{"formula": "Zr2TaNbN4", "sg": "#187", "case": "+1.5% biaxial strain in the (11-20) plane, other dimensions held", "xc": "LDA+SOC", "electronic DOS in a window of about ±0.2 eV centered on the Fermi energy [states/eV per atom]": 0.392}
{"formula": "BaSiN2", "sg": "P-6m2", "case": "on the lattice of PbSiN2", "xc": "optB88-vdW", "electronic DOS in a window of about ±0.2 eV centered on the Fermi energy [states/eV per atom]": 0.615, "mean Fermi velocity ⟨vF⟩ [10⁵ m/s]": 4.283}
{"formula": "HfSn3O8", "sg": "#10", "case": "+2.4% biaxial strain in the (001) plane, other dimensions held", "xc": "DFT-PBEsol", "mean nearest-neighbour distance [angstrom]": 2.104, "shortest Hf–neighbor distance in the first coordination shell [angstrom]": 2.100, "longest Hf bond length in the first coordination shell [angstrom]": 2.109}
{"formula": "InGa3P3As", "sg": "#156", "xc": "PBEsol0", "calculated bandgap energy [eV]": 2.1}